First-principles data

Formula; Symmetry; Theory; d ln M/d ln V; Modulus of hydrostatic compression [GPa]
Ca2Co12P7; P-6; DFT (r2SCAN); 1.37; 182